DFT-PBEsol predicts that Ba2LaAu3O6 (P4/mmm) has a ΔEf of -1.62 eV/atom.

DFT-PBEsol predicts that tetragonal ordered Cd₀.₅Zn₀.₅Te (P4/mmm) has an a-axis length of 4.127 angstrom, a lattice parameter c of 5.833 angstrom, a calculated density of 7.239 g/cc and a mean nearest-neighbour distance of 2.917 angstrom.

WC predicts that orthorhombic Pt₂Ge₃ (Pnma) (+2.4% uniaxial strain along [001]) has an electronic density of states near the Fermi level (within about 0.4 eV) of 0.272 states/eV per atom.

DFT-PBEsol predicts that rhombohedral ordered Sn₀.₅Ge₀.₅ (R3̄m) (remark: doubtful) has a ⟨vF⟩ of 7.333 10⁵ m/s.